compound & space group & functional & electron effective mass m* [m₀] \\
\hline
CaOF & C2/m & PBEsol+D3 & 1.32 \\